Relaxed structures from a DFT study of the gas-phase ligand exchange MoO2(C2H5)Br + Zn(C2H5)2 → MoO2(C2H5)2 + Zn(C2H5)Br

They can include metastable forms and fragments. Learned potentials proposed many of the starting structures.

A free molecule (4 C, 10 H, 1 Mo and 2 O atoms, singlet), relaxed in ωB97X-D3(BJ):
17
pbc="F F F"
Mo 0.18 -1.157 0.779
C 1.241 0.628 1.077
H 0.527 1.378 1.464
H 2.027 0.501 1.839
C 1.827 1.037 -0.281
H 1.052 1.126 -1.063
H 2.328 2.018 -0.225
H 2.571 0.305 -0.634
C -1.186 -1.026 -0.808
H -0.601 -0.973 -1.745
H -1.817 -1.927 -0.867
C -2.022 0.241 -0.579
H -2.707 0.43 -1.422
H -1.396 1.145 -0.478
H -2.634 0.158 0.333
O 1.299 -2.357 0.451
O -0.689 -1.526 2.161

The products' complex (1 Br, 6 C, 15 H, 1 Mo, 2 O and 1 Zn atoms, singlet), relaxed in ωB97X-D3(BJ):
26
pbc="F F F"
Mo 0.453 0.067 -1.665
Br -0.88 1.287 0.548
C 0.494 2.08 -2.255
H 1.255 2.26 -3.024
H 0.596 2.779 -1.418
C -0.92 1.946 -2.793
H -1.361 0.921 -2.614
H -1.637 2.609 -2.292
H -0.974 2.062 -3.884
O 0.96 -0.513 -3.139
O 1.612 -0.383 -0.437
Zn 1.003 -0.007 1.407
C -1.256 -1.222 -1.473
H -2.137 -0.67 -1.12
H -1.471 -1.603 -2.484
C -0.926 -2.381 -0.528
H -0.002 -2.904 -0.82
H -0.802 -2.032 0.511
H -1.74 -3.125 -0.523
C 1.577 -0.456 3.223
H 2.612 -0.098 3.358
H 1.632 -1.556 3.305
C 0.663 0.119 4.313
H 1.007 -0.149 5.328
H 0.615 1.219 4.266
H -0.372 -0.247 4.213

The products' complex (1 Br, 6 C, 15 H, 1 Mo, 2 O and 1 Zn atoms, singlet), relaxed in ωB97X-V:
26
pbc="F F F"
Mo 0.408 -0.005 -1.637
Br -1.089 1.274 0.668
C 0.522 2.024 -2.157
H 1.322 2.228 -2.881
H 0.589 2.691 -1.288
C -0.867 1.928 -2.764
H -1.341 0.909 -2.609
H -1.597 2.6 -2.29
H -0.87 2.052 -3.856
O 1.071 -0.61 -3.034
O 1.39 -0.461 -0.273
Zn 0.815 0.079 1.582
C -1.341 -1.255 -1.614
H -2.176 -0.746 -1.106
H -1.633 -1.416 -2.667
C -1.022 -2.596 -0.943
H -0.137 -3.081 -1.388
H -0.828 -2.475 0.136
H -1.869 -3.296 -1.051
C 1.591 -0.303 3.341
H 2.644 0.033 3.325
H 1.636 -1.401 3.458
C 0.846 0.33 4.525
H 1.322 0.083 5.492
H 0.816 1.43 4.451
H -0.201 -0.013 4.583

The reactants' complex (1 Br, 6 C, 15 H, 1 Mo, 2 O and 1 Zn atoms, singlet), relaxed in ωB97X-D3(BJ):
26
pbc="F F F"
Mo 0.992 -1.353 0.306
Br 0.26 -2.182 -1.823
C 2.643 -0.102 0.122
H 2.315 0.696 -0.567
H 3.394 -0.723 -0.401
C 3.183 0.463 1.436
H 4.058 1.107 1.253
H 2.421 1.069 1.948
H 3.492 -0.343 2.12
O 1.516 -2.563 1.318
O -0.178 -0.457 1.098
Zn -1.712 0.26 -0.909
C -3.217 -0.93 -0.513
H -3.58 -1.351 -1.469
H -4.052 -0.312 -0.135
C -2.933 -2.068 0.478
H -3.819 -2.703 0.653
H -2.608 -1.686 1.459
H -2.134 -2.739 0.116
C -0.36 1.573 -1.482
H 0.529 1.047 -1.879
H -0.769 2.107 -2.359
C 0.06 2.592 -0.412
H -0.798 3.193 -0.067
H 0.822 3.304 -0.777
H 0.474 2.103 0.486
